First-principles data

Crystal  Symmetry  Case  Functional  Remark  Result
amorphous multicomponent oxide with In, Ga and Zn cations in a mole ratio of 1:4:1  -  In atom (neighbours O at 2.00, 2.05, 2.12, 2.13 and 2.56 Å; nearest metal Ga at 3.17 Å; 4.63 Å from the defect) at an O vacancy (charge +1; the missing O was bonded to 3 Ga; nearest metals Ga at 1.8 Å, Ga at 2.1 Å, Ga at 3.0 Å, Zn at 3.1 Å and Ga at 3.5 Å)  LAK on r2SCAN geometries  a learned potential made the glass; this form is never the stable one in HSE06  net s spin on the atom (in its PAW sphere) 0.006 electrons; net p spin on the atom (in its PAW sphere) 0.001 electrons; net d spin on the atom (in its PAW sphere) 0.000 electrons
ZB ZnO containing 8.33% lithium and 8.33% scandium (cation basis)  -  zero stress, one Zn40Li4Sc4O48 special quasirandom structure (SQS)  r2SCAN+rVV10  -  effective coordination number of O 4.0; mean bond length of O 1.968 Å
monoclinic gallium sesquioxide  -  potassium substitutional on gallium, charge -1, spin 1/2, on the Ga site with 6 O at a mean 2.00 Å, about C1 symmetry, nucleus: Ga with 4 O at 1.81 to 1.91 Å, 1.91 Å from the atom with the most spin  PBEsol on HSE06 geometries  this charge is never the stable one  quadrupole coupling eQVzz/h of ⁶⁹Ga 21.3 MHz; net spin on the atom (in its Voronoi cell) -0.003 electrons
an uncharged 180° domain wall in a CuInP2S6-type monolayer of CuBiP2S6  -  started between two rows of mobile ions, two walls per 4 cells  GGA-PBEsol  not checked against measurements; the wall may be at a saddle, and functionals differ widely  wall energy (negative if stripes are preferred) -3.35 meV/Å; wall width (from the steepest gradient between rows) 5.6 Å; peak polar displacement between the walls as a share of the uniform layer's 0.98
the reaction Pt(CH3)2(cod)* + O* → Pt(cyclo[CH2CH2CHCHCH2CHCHCH])(CH3)2* + OH* on Pt(111)  -  cod: 1,5-cyclooctadiene  RPBE//rev-vdW-DF2  -  activation barrier from the separately adsorbed reactants 1.05 eV
HfO2  Pca21  N on O's site next to N on O's site, charge +3, spin 1/2, on the O site with 3 Hf at a mean 2.10 Å and the O site with 4 Hf at a mean 2.18 Å, about C1 symmetry, nucleus: O with 4 Hf at 2.14 to 2.28 Å, 4.39 Å from the atom with the most spin  DD-PBE0 on HSE06 geometries  the electron may be partly the host's own  isotropic ¹⁷O hyperfine coupling a -2.83 MHz; axial ¹⁷O hyperfine coupling b (A∥ = a + 2b) -1.32 MHz; net spin on the atom (in its Voronoi cell) 0.007 electrons
tetragonal strontium titanium trioxide  I4/mcm  osmium substitutional on titanium, total spin moment of 0 μB in the +4 charge state and 1 μB in the +3 charge state  DD-r2SCAN  depends on the cell's size; may include a distortion of the host itself; such values missed their lab check  relaxation energy (charge +4, from the geometry of charge +3) 0.75 eV; Huang Rhys factor (charge +4, from the geometry of charge +3) 16; effective phonon energy (charge +4, along the +4/+3 configuration coordinate) 36 meV; relaxation energy (charge +3, from the geometry of charge +4) 0.78 eV; Huang Rhys factor (charge +3, from the geometry of charge +4) 16; effective phonon energy (charge +3, along the +4/+3 configuration coordinate) 37 meV
indium monophosphide  -  La_i diffusion, path: the lowest for long-range travel, charge +3  r²SCAN  a rival form or path lies close; this method missed its lab check  migration barrier at a hydrostatic volume change of -1.5% 0.786 eV; migration barrier at a hydrostatic volume change of +1.5% 0.864 eV; migration barrier at -2% biaxial strain in the (001) plane in the most favourable orientation 0.737 eV; migration barrier at +2% biaxial strain in the (001) plane in the most favourable orientation 0.805 eV; migration barrier at -1% strain under uniaxial stress along [110] in the most favourable orientation 0.794 eV; migration barrier at +1% strain under uniaxial stress along [110] in the most favourable orientation 0.809 eV